rev-vdW-DF2 predicts that trigonal ordered Cd0.5Hg0.5Se0.25Te0.75 (space group No. 156) (remark: doubtful: it includes the strain energy of another functional's geometry) has a ΔEf of -0.23 eV/atom. r2SCAN+SOC gives trigonal LaZrCu2Sb2 (space group No. 164) a ΔEf of -0.68 eV/atom. LDA predicts that monoclinic Zn2SnSeS3 (space group No. 8) has a ΔEf of -0.63 eV/atom. PBEsol gives Ba2PbSrO4 (space group Cmmm) a ΔEf of -2.24 eV/atom. SevenNet-l3i5 (machine-learned potential) gives BaCaAg4S4 (space group C2/m) a ΔEf of -0.85 eV/atom. PBEsol predicts that WHf2O6 (space group C2) has a ΔEf of -2.53 eV/atom. PBEsol gives rhombohedral Cd4PbS5 (space group No. 160) a ΔEf of -0.56 eV/atom. rMS-RPBEl predicts that rhombohedral ordered Ga0.8Al0.2As (space group No. 160) (remark: doubtful: it includes the strain energy of another functional's geometry) has a ΔEf of -0.38 eV/atom. HSE06 predicts that monoclinic Ba2AuIn3 (space group No. 8) (remark: doubtful: it includes the strain energy of another functional's geometry) has a ΔEf of -0.59 eV/atom. r2SCAN+D4 predicts that orthorhombic CdHg2Se3 (space group No. 36) has a ΔEf of -0.40 eV/atom. PET-MAD-S 1.6 (machine-learned potential) gives Sc4Al2CN (space group P-3m1) a ΔEf of -0.91 eV/atom. SCAN predicts that LaIrP (space group P63/mmc) has a ΔEf of -1.30 eV/atom.